rhombohedral aluminium fluoride, Sb$_{Al}$ center
functional: DD-RSH-CAM
distance from the Sb atom to its nearest neighbour, F (charge -3): 2.01 Å
displacement of the Sb atom from the lattice site (charge -3): 1.28 Å
distance from the Sb atom to its nearest neighbour, F (charge -4): 2.00 Å
displacement of the Sb atom from the lattice site (charge -4): 1.30 Å